First-principles data

According to HSE06 + transition-state theory with a kT/h prefactor, a Si dangling bond (backed by three Si, a centre of the Pb family) near the interface of nitrided SiO2 on Si(001) (1.0 Å into the Si from interface 1, total charge 0, reaction: Si• + H2 → Si-H + H) (remark: one path at one site in one model; the released atom ends up bonded, not free; this method missed its lab check) has a log10 of the zero-point-corrected forward rate per second (at 125 °C) of 10.7 and a log10 of the zero-point-corrected forward rate per second (at 400 °C) of 11.8.